Simulation summary

DFT-r2SCAN predicts that CoSi<sub>2</sub> (Fm-3m) (C1 (fluorite) structure, fully relaxed tensile deformation in the [221] direction) has a shortest Si-Si distance among the unstrained crystal's neighbours, at the first peak of stress of 2.5 Å, a d<sub>max</sub>(Si–Si) at the first stress peak, over neighbour pairs of the unstrained crystal of 2.88 Å, a shortest Co-Si bond length at the first stress peak, for bonds of the unstrained structure of 2.31 Å and a d<sub>max</sub>(Co–Si) at the first stress peak, over neighbour pairs of the unstrained crystal of 2.38 Å.